At the HISS level, the (11$\bar{2}$0) face of La$_2$CoRhO$_6$ (lanthanum cobalt rhodium oxide) (No. 148) (5.6 Å film) shows a total magnetic moment per atom of 0.20 μB/atom.

At the LDA+U level, an atomically thin sheet of Mn$_2$NiO$_8$ (manganese nickel oxide) (No. 147) (1 layer) shows a total magnetic moment per atom of 0.18 μB/atom.

At the WC level, V$_2$CrRh$_5$ intermetallic (No. 38) (remark: not the ground state) shows a total magnetic moment per atom of 0.25 μB/atom.

According to HSE12, the (010) face of V$_2$TiO$_5$ (vanadium titanium oxide) (No. 63) (9.6 Å film) has a total magnetic moment per atom of 0.50 μB/atom.

At the HSEsol level, the (110) face of Ni$_2$AuCu intermetallic (No. 99) (7.7 Å film) shows a total magnetic moment per atom of 0.45 μB/atom.

At the DFT-r2SCAN level, Mn$_2$CoBi$_3$S$_6$ (manganese cobalt bismuth sulfide) (No. 12) shows a total magnetic moment per atom of 0.67 μB/atom.

According to DFT (LDA), the (10-11) surface of Co4Cu (R-3m) (8.5 Å film) has a total magnetic moment per atom of 1.31 μB/atom.

At the DFT-HSE06 level, the (010) surface of Sc2MnFeCGe2 (Cm) (7.3 Å film) shows a total magnetic moment per atom of 0.74 μB/atom.

According to DFT-PBEsol, thortveitite-type manganese pyrovanadate has a total magnetic moment per atom of 0.91 μB/atom.

According to HISS, the (311) surface of L12 CrPt3 (Pm-3m) (7.0 Å film) has a total magnetic moment per atom of 0.97 μB/atom.

At the DFT-PBEsol level, the (001) face of ScVO$_3$ (scandium vanadium oxide) (No. 62) (7.5 Å film) shows a total magnetic moment per atom of 0.40 μB/atom.

At the MS-PBEl level, the (010) face of Fe$_5$Zn intermetallic (No. 65) (11.8 Å film) shows a total magnetic moment per atom of 2.13 μB/atom.

At the r²SCAN+D3(BJ)+SOC level, an atomically thin sheet of vanadium ditelluride (VTe$_2$) (No. 160) (1 layer) shows a total magnetic moment per atom of 0.34 μB/atom.

According to DFT-PBEsol, ErGa (Cmcm) has a total magnetic moment per atom of 1.33 μB/atom.

At the r²SCAN+rVV10 level, potassium tetrachloroferrate(III) (KFeCl$_4$) (No. 14) shows a total magnetic moment per atom of 0.83 μB/atom.

According to DFT-HSE06, samarium oxysulfide (Sm$_2$O$_2$S) (No. 164) has a total magnetic moment per atom of 2.00 μB/atom.

According to DFT-r2SCAN, the (101) face of CoNi$_5$ intermetallic (No. 123) (4.8 Å film) has a total magnetic moment per atom of 1.00 μB/atom.

According to BEEF-vdW, the (100) face of FeTi$_2$Si$_2$ (iron titanium silicide) (No. 127) (12.0 Å film) has a total magnetic moment per atom of 0.25 μB/atom.

At the DFT-PBEsol level, Ru2IrRhCo (C2/c) shows a total magnetic moment per atom of 0.15 μB/atom.

At the DFT-r2SCAN level, the (10-11) surface of MgCoO3 (R-3) (8.1 Å film) shows a total magnetic moment per atom of 0.40 μB/atom.

At the mBEEF level, a (001)-oriented CrAsSe surface (No. 198) (12.1 Å film) shows a total magnetic moment per atom of 1.00 μB/atom.

According to DFT-r2SCAN, the (100) face of U$_2$Pt$_2$In intermetallic (No. 136) (3.7 Å film) has a total magnetic moment per atom of 0.76 μB/atom.

At the BLYP level, a (010)-oriented slab of CrRh$_2$ intermetallic (about 14 Å thick ({10-10} on the underlying hexagonal axes), with Ni for the outermost Rh) (remark: doubtful) shows a total magnetic moment per atom of 0.19 μB/atom.

At the DFT-PBEsol level, a (110)-oriented L21 InCu$_2$Er surface (6.9 Å film) shows a total magnetic moment per atom of 0.62 μB/atom.